Computed values

AlTaCSi (R3m)
functional: r²SCAN
density of states within about 0.2 eV of the Fermi level: 0.245 states/eV per atom
mean Fermi velocity: 6.760 10⁵ m/s

RhCu<sub>2</sub>(0 0 1) slab (I4/mmm), 5.5 Å film
functional: GGA-PBEsol
density of states within about 0.2 eV of the Fermi level: 1.120 states/eV per atom